First-principles data

Q: What does r2SCAN+U give for Li2NiMn2O6 (Cmce)?
A: The electron mass (along b) is 3.7 m_e and the electron mass (along a) is 6.7 m_e.

Q: What does r2SCAN+rVV10 give for SrInAlTe4 (P4/nbm)?
A: The electron mass (in the ab plane) is 0.36 m_e and the electron mass (along c) is 0.15 m_e.

Task: estimate the r2SCAN+rVV10 result for Al2TeSeCl2 (Cm).
Answer: electron mass (along b) 0.16 m_e, electron mass (along c) 1.3 m_e and electron mass (normal to the bc plane) 5.4 m_e

Task: estimate the r2SCAN+rVV10 result for RhH2F6 (C2/c).
Answer: electron mass (at 21° from c) 22 m_e

Q: What does r2SCAN meta-GGA give for Zn2(BO3)(OH) (P21)?
A: The electron mass (along [10−1]) is 0.49 m_e and the electron mass (across that direction) is 0.47 m_e.

Task: estimate the r2SCAN+rVV10 result for RbAgNdCl5 (C2/c).
Answer: electron mass (at 13° from the normal to the ab plane) 0.60 m_e, electron mass (along b) 0.96 m_e and electron mass (at 13° from a) 1.2 m_e

Task: estimate the r2SCAN meta-GGA result for AgSc(SeO4)2 (C2/m).
Answer: electron mass (along b) 0.46 m_e, electron mass (at 11° from [101]) 0.61 m_e and electron mass (at 21° from [10−1]) 0.77 m_e

Task: estimate the r2SCAN meta-GGA result for Cu2ZrSe2S (C2/m).
Answer: electron mass (along b) 0.35 m_e, electron mass (at 24° from [101]) 0.97 m_e and electron mass (at 28° from [10−1]) 2.4 m_e

Task: estimate the r2SCAN+rVV10 result for Cs4Zr3Se14 (C2/c).
Answer: electron mass (at 16° from the normal to the bc plane) 0.51 m_e, electron mass (at 16° from c) 17 m_e and electron mass (along b) 26 m_e

Task: estimate the r2SCAN meta-GGA result for Ba3Dy2O5Cl2 (I4/mmm).
Answer: electron mass (in the ab plane) 0.53 m_e and electron mass (along c) 1.2 m_e

Task: estimate the r2SCAN meta-GGA result for MgTaF6 (C2/m).
Answer: electron mass (along b) 11 m_e, electron mass (at 8° from the normal to the bc plane) 22 m_e and electron mass (at 8° from c) 32 m_e

Task: estimate the r2SCAN+U result for NiMn2Ti3(PO4)6 (R3).
Answer: electron mass (along c) 22 m_e

Task: estimate the r2SCAN meta-GGA result for SrCuO2I (Cmcm).
Answer: electron mass (along c) 0.84 m_e and electron mass (along a) 1.6 m_e

Q: What does r2SCAN meta-GGA give for Rb3NaBe2H8 (P-3m1)?
A: The electron mass (in the ab plane) is 0.67 m_e and the electron mass (along c) is 0.49 m_e.

Q: What does r2SCAN meta-GGA give for K5HF4 (R-3m)?
A: The electron mass (in the ab plane) is 0.58 m_e and the electron mass (along c) is 0.53 m_e.

Task: estimate the r2SCAN+rVV10 result for KTcBr6Cl (P1).
Answer: electron mass (at 22° from c) 8.1 m_e, electron mass (at 15° from the normal to the ac plane) 15 m_e and electron mass (at 17° from [11−1]) 31 m_e